When interstitial In (Inᵢ) in delafossite CuInO₂ (R3̄m) (under the most favorable growth conditions for the defect) is calculated with r²SCAN with HSE06 band edges (remark: further charges may be stable), the formation energy ΔE_f with the Fermi level at the center of the bandgap is 3.45 eV. When the H interstitial (Hᵢ) in Sn₂O₃ (R3̄) (under the most favorable growth conditions for the defect) is calculated with r²SCAN+rVV10 with HSE06 band edges, the formation energy ΔE_f with the Fermi level at the center of the bandgap is 1.58 eV. We ran r²SCAN with HSE06 band edges on a vacant Se site (Va_Se) in Cu₃PSe₃S (Cm) (4b site (0.14, 0.26, 0.26), under growth conditions most favorable to the defect) (remark: further charges may be stable) and found that its formation energy ΔE_f with the Fermi level at the center of the bandgap is 1.15 eV. We ran r²SCAN+rVV10 with HSE06 band edges on a vacant S site (Va_S) in alpha-NaFeO2-type KBiS₂ (under the most favorable growth conditions for the defect) (remark: further charges may be stable) and found that its formation energy ΔE_f with the Fermi level at the center of the bandgap is 0.66 eV. We ran r²SCAN+rVV10 with HSE06 band edges on Te-site O (O_Te) in ZnTe (F4̄3m) (under the most favorable growth conditions for the defect) and found that its formation energy ΔE_f with the Fermi level at the center of the bandgap is 1.93 eV. We ran r²SCAN with HSE06 band edges on interstitial Zn (Znᵢ) in Zn₂Ti₃O₈ (P4₃32) (under the most favorable growth conditions for the defect) (remark: further charges may be stable) and found that its formation energy ΔE_f with the Fermi level at the center of the bandgap is -2.35 eV. We ran r²SCAN with HSE06 band edges on N-site C (C_N) in LaMg₂NbN₄ (Pmn2₁) (2a site (0, 0.14, 0.53), most favorable growth conditions for the defect) (remark: further charges may be stable) and found that its formation energy ΔE_f with the Fermi level at the center of the bandgap is 1.61 eV. When Hg-site Li (Li_Hg) in ordered Mg₀.₂₅Hg₀.₇₅Te (P4̄3m) (under the most favorable growth conditions for the defect) is calculated with r²SCAN+rVV10 with HSE06 band edges, the formation energy ΔE_f with the Fermi level at the center of the bandgap is 0.40 eV. When a vacant In site (Va_In) in Bi₃InSn₂Se₈ (C2/m) (under the most favorable growth conditions for the defect) is calculated with r²SCAN+rVV10 with HSE06 band edges, the formation energy ΔE_f with the Fermi level at the center of the bandgap is 1.63 eV. We ran r²SCAN with HSE06 band edges on interstitial O (Oᵢ) in BaHf(PO₄)₂ (C2/m) (under the most favorable growth conditions for the defect) (remark: further charges may be stable) and found that its formation energy ΔE_f with the Fermi level at the center of the bandgap is 2.92 eV. When Si-site Cu (Cu_Si) in Si₂ON₂ (Cmc2₁) (under the most favorable growth conditions for the defect) is calculated with r²SCAN with HSE06 band edges, the formation energy ΔE_f with the Fermi level at the center of the bandgap is 5.20 eV. When Se-site N (N_Se) in LiGeSe₂ (P1̄) (Wyckoff position 2i (0.29, 0.78, 0.4), at the chemical potential limit that most favours the defect) is calculated with r²SCAN with HSE06 band edges (remark: further charges may be stable), the formation energy ΔE_f with the Fermi level at the center of the bandgap is 2.44 eV. When a vacant S site (Va_S) in Ag₃NbSe₂S₂ (Cmm2) (under the most favorable growth conditions for the defect) is calculated with r²SCAN+rVV10 with HSE06 band edges, the formation energy ΔE_f with the Fermi level at the center of the bandgap is 2.05 eV. When Ti-site Ta (Ta_Ti) in ZnTiF₆ (R3̄) (under the most favorable growth conditions for the defect) is calculated with r²SCAN with HSE06 band edges (remark: further charges may be stable; Its formation energy is below zero at every Fermi level, so either the crystal takes up this defect in bulk, or a competing phase that would limit it isn't listed), the formation energy ΔE_f with the Fermi level at the center of the bandgap is -1.98 eV. We ran r²SCAN with HSE06 band edges on Pt vacancy in Ti2Pt2SnSi (Pm) (site 1a at 0.5 0 0.75, in the growth that favours it most) (remark: further charges may be stable) and found that its formation energy ΔE_f with the Fermi level at the center of the bandgap is 1.77 eV. We ran r²SCAN with HSE06 band edges on Cs-site Ca (Ca_Cs) in β-Cs₂I₄O₁₁ (Wyckoff position 4e at (0.12, 0.25, 0.06), chemical potentials fixed by the host's decomposition products) and found that its formation energy ΔE_f with the Fermi level at the center of the bandgap is 2.39 eV.